Simulation summary

According to DFT-r2SCAN, Sr4PdGa (space group C2/c) has a density of 3.97 g/cm³.